Simulation summary

Al(N(CH3)2)2(hfac) adsorbed on Al/Cu-terminated η2-CuAl(001) (axes b < c < a), hfac: hexafluoroacetylacetonate / rev-vdW-DF2 / longest intra-adsorbate C-N bond length: 1.49 angstrom / longest intra-adsorbate Al-O bond length: 2.03 angstrom / longest intra-adsorbate O-C bond length: 1.45 angstrom / maximum C–C bond distance in the adsorbate: 1.53 angstrom / longest intra-adsorbate C-F bond length: 1.37 angstrom